Simulation summary

Compound	System	Functional	Remark	¹⁷O C_Q [MHz]
non-crystalline InGaZnO4	O atom (bonded to 1 In, 1 Ga and 1 Zn; 3.30 Å from the defect) at an O vacancy holding one H (charge +1; as H on metal; the missing O was bonded to 2 In and 1 Ga; nearest metals Ga at 1.8 Å, In at 2.2 Å, In at 3.0 Å, Ga at 3.7 Å and Ga at 3.7 Å)	LAK on r²SCAN geometries	such values missed their lab check; a learned potential made the glass	4.48
a-InZnO (In:Zn = 1:2)	O atom (bonded to 2 In and 2 Zn at 2.00 to 2.33 Å), sample 1, generated by quenching, no defect introduced	LAK on r²SCAN geometries	such values missed their lab check; a learned potential made the glass	2.23